DFT results

With r²SCAN, we obtain for hexagonal PdBaO3 (P6_3mc) a computed smallest direct gap of 2.044 eV.